Calculated properties

formula	symmetry	case	method	remark	result
gaseous Hf(NHMe)(OMe)3	-	name: trimethoxo(methylamido)hafnium	G0W0@ωB97X-D3(BJ)//ωB97X-D3(BJ)	not checked against measurements	binding energy of occupied level 7 (counted from the highest, with levels of like energy grouped) 13.8 eV; binding energy of occupied level 8 (counted from the highest, with levels of like energy grouped) 14.5 eV; binding energy of occupied level 9 (counted from the highest, with levels of like energy grouped) 15.1 eV; binding energy of occupied level 10 (counted from the highest, with levels of like energy grouped) 15.3 eV; binding energy of occupied level 11 (counted from the highest, with levels of like energy grouped) 15.3 eV; binding energy of occupied level 12 (counted from the highest, with levels of like energy grouped) 15.8 eV
gas-phase dissociative electron attachment e⁻ + Co(tBu-dad)2 → Co(tBu-dad)⁻ + tBu-dad	-	tBu-dad: 1,4-di-tert-butyl-1,4-diazabutadiene	ωB97M-V//ωB97X-D3(BJ)	not checked against measurements; spin-contaminated; a ground state's spin is unsure	thermochemical threshold energy at 0 K 2.61 eV
atomic oxygen adsorbed on rhodium (211) with oxygen preadsorbed at 5.6 atoms/nm²	-	A = 1.78 nm²	rev-vdW-DF2	the layer rearranges into a higher form than its reference, and a lower one may exist	net Bader charge on the adsorbate -0.75 e; work function change on adsorption 0.04 eV; highest harmonic wavenumber of the adsorbate 480 cm-1
corundum (aluminum(III) oxide)	-	F on the O site complexed with Ge on the Al site (F_{O}–Ge_{Al}), charge -1, spin 1/2, about C1 symmetry, nucleus: O with 3 Al at 1.79 to 1.88 Å, 2.65 Å from the atom with the most spin	DFT-HSE06	this charge is never the stable one	net p spin on the atom (in its PAW sphere) 0.021 electrons
unfunctionalized RuAl(110)	-	ordered monolayer of the phosphonic acid C12H11O3P (R-PO(OH)2 → RPO3H* + ½ H2, R = biphenyl-4-yl), surface density 3.19 molecules per nm², 2 in each cell	BEEF-vdW on rev-vdW-DF2 geometries	this kind of calculation missed its lab check; r2SCAN+rVV10's magnetism here may be an artefact; such changes were mostly too negative	change in work function on coating -1.59 eV
Ru at the Ir Σ3 (111)[1-10] symmetric tilt GB (fcc)	-	one solute per 0.77 nm² of boundary area	DFT-r2SCAN	not checked against measurements	free-surface segregation energy from a substitutional site in bulk Ir (negative if bound) (solute at its most stable site on either fracture surface) -0.10 eV
reaction Ru(C2H5)Cp(CO)2* → Ru(C2H4)Cp(CO)2* + H* on Ru(0001) precovered with 5.0 O per nm²	-	A = 1.59 nm²	harmonic transition-state theory on RPBE//rev-vdW-DF2	may be too fast, as any rise to the separated fragments isn't counted; the reactant is unbound in this method, so this means little	log10 of the forward rate constant in s⁻¹ (200 °C) 0.5; log10 of the forward rate constant in s⁻¹ (300 °C) 2.5
Ni2Si	Pnma	K on Si's site, rich limits set by the pure elements or spontaneous vacancies, ignoring other compounds	optB86b-vdW on r2SCAN geometries	not checked against measurements	solution energy (Ni-rich, K from bulk K) 3.97 eV; solution energy (Si-rich, K from bulk K) 5.58 eV
amorphous In2O3	-	O atom (neighbours In at 2.15 Å (which has 5 O), In at 2.16 Å (6 O), In at 2.25 Å (4 O), In at 2.34 Å (5 O); 2.33 Å from the defect) at an O vacancy (charge 0; the missing O was bonded to 4 In; nearest metals In at 1.7 Å, In at 2.2 Å, In at 2.3 Å, In at 2.6 Å and In at 3.8 Å)	r2SCAN ΔSCF	not checked against measurements; a learned potential made the glass; it may ionize in a larger cell; includes a lasting rearrangement of the glass	core-level O 1s binding-energy shift (relative to its element's mean in the defect-free film) 0.16 eV
the reaction Al(CH3)3Cl* → Al(CH3)2Cl* + CH3* on Al/Cu-terminated η2-CuAl(001) (axes b < c < a)	-	-	harmonic transition-state theory on optB88-vdW//rev-vdW-DF2	the same calculation in rev-vdW-DF2 missed its lab check on barriers; further bonds break past the saddle	log10 of the forward rate constant in s⁻¹ (200 °C) 10.2; log10 of the forward rate constant in s⁻¹ (300 °C) 10.5; log10 of the forward rate constant in s⁻¹ (400 °C) 10.6; log10 of the backward rate constant in s⁻¹ (300 °C, per site at unit coverages) 4.6
amorphous 2:1:3 indium-gallium-zinc oxide	-	Zn atom (bonded to 4 O; 3.73 Å from the defect) at an O vacancy (charge +2; the missing O was bonded to 2 In and 2 Zn; nearest metals Zn at 2.1 Å, In at 2.3 Å, In at 2.3 Å, Zn at 2.4 Å and Zn at 3.5 Å)	DFT-r2SCAN	such values missed their lab check; a learned potential made the glass	quadrupole coupling C_Q of ⁶⁷Zn -18.1 MHz; field-gradient asymmetry η 0.83
elemental silicon	-	substitutional Pt dopant complexed with a substitutional S dopant (Pt_{Si}–S_{Si}), charge +1, spin 1/2, about C1 symmetry, nucleus: Si with 3 Si at 2.34 to 2.37 Å and 1 Pt at 2.35 Å, 2.35 Å from the atom with the most spin	DD-PBE0 on HSE06 geometries	-	net spin on the atom (in its Voronoi cell) 0.178 electrons